Simulation summary

r²SCAN run on polar orthorhombic hafnium oxide (Pca2₁), W on the Hf site (WHf), net spin 0 μB at charge -4 and 1 μB at charge -5 (remark: one charge is never the lowest (negative U); an unsure charge correction; one charge would lose its carrier to a band; such barriers missed their lab check, and real ones can be far lower) finished: classical e⁻ capture barrier (CCD curve crossing, q_initial = -4) = 0.24 eV
DD-r2SCAN run on beta-gallium oxide (C2/m), H–vacancy complex (Hᵢ–v_Ga), on the Ga site with 4 O neighbours at a mean 1.84 Å, net spin 1 μB at charge -1 and 0 μB at charge -2, in a metastable form at charge -2 (remark: the host also self-traps holes; from an extrapolated curve; such barriers missed their lab check, and real ones can be far lower) finished: classical hole trapping barrier from configuration-coordinate potential energy curves, defect charge -2 before capture = 0.69 eV
DD-r2SCAN run on monoclinic zirconia (P2₁/c), Se on the O site (SeO), on the O site with 3 Zr neighbours at a mean 2.09 Å, net spin 0 μB at charge 0 and 1 μB at charge -1 (remark: from an extrapolated curve; such barriers missed their lab check, and real ones can be far lower) finished: classical e⁻ capture barrier (CCD curve crossing, q_initial = 0) = 0.01 eV, activation barrier for capture of an electron at charge 0, Marcus model = 0.02 eV
HSE run on β-silicon nitride (P6₃/m), C on the Si site (CSi), net spin 0 μB at charge 0 and 1 μB at charge -1 (remark: one charge is never the lowest (negative U); the carrier changes its orbital on the way; from an extrapolated curve; such barriers missed their lab check, and real ones can be far lower) finished: classical e⁻ capture barrier (CCD curve crossing, q_initial = 0) = 0.12 eV, activation barrier for capture of an electron at charge 0, Marcus model = 0.03 eV, Marcus activation energy for hole capture by the defect in charge state -1 = 0.71 eV
HISS run on diamond cubic Si (Fd-3m), interstitial F next to interstitial O, net spin 1 μB at charge 0 and 0 μB at charge -1, in a metastable form at charge 0 (remark: one charge is never the lowest (negative U); such barriers missed their lab check, and real ones can be far lower) finished: classical e⁻ capture barrier (CCD curve crossing, q_initial = 0) = 0.08 eV